Computed values

[HSE06] monoclinic pentavanadium octasulfide (C2/m), Mg_V (site 1 of 3), 1/10 substitution (remark: doubtful): net spin moment of the cell = 5.016 μB, largest spin moment on one atom = 1.847 μB
[r2SCAN+D3(BJ)-ATM] orthorhombic In2 Pd1 Sc1 (Cmcm), (001) slab, d_slab = 10.9 Å: calculated band gap = 0.00 eV
[HISS] rhombohedral In3 N5 Sc2 (R3m), (11-20) slab, d_slab = 3.5 Å: ionization energy = 5.29 eV
[optB86b-vdW] tetragonal Ca5 Se4 Te1 (I4/m), (001) slab, d_slab = 11.9 Å: ionization energy = 4.92 eV
[BEEF-vdW] tetragonal Ag1 Se5 Sn4 (I4/m): density of states within about 0.2 eV of the Fermi level = 0.333 states/eV per atom
[r2SCAN] hexagonal Ag2 In3 La3 Rh1 (P-62m), (10-10) slab, d_slab = 6.5 Å: calculated band gap = 0.00 eV
[HSE06] Al1 La6 Sb2, (10-10) film, thickness: approx. 7 Å, indexing: ordered cell, substitution: Lu for outermost La: calculated band gap = 0.00 eV
[PBEsol] monoclinic C2 N3 Ta5 (Cm), Vac_Ta^0 (site 1 of 5), 30 atoms per supercell: density of states within about 0.4 eV of the Fermi level = 0.421 states/eV per atom
[PBEsol] monoclinic Ag2 Cd1 S3 Se1 Si1 (Cm), As_Se, 1/4 substitution: substitution energy = 1.40 eV
[r2SCAN] Mn2Rh3Ge (P-3m1): volume = 13.8 Å³/atom
[PET-OMat-S (machine-learned potential)] tetragonal Mg2 Mo1 Pd9 (P4/mmm), Zn_Mg, 1/8 substitution: substitution energy = 0.62 eV
[LDA] tetragonal tetratantalum hafnium pentacarbide (I4/m) (remark: doubtful: it includes the strain energy of another functional's geometry): energy of formation = -0.80 eV/atom